At the vdW-DF3-opt1 level, the (100) surface of WPtNi2 (I-4m2) (5.5 Å film) shows a work function of 5.23 eV.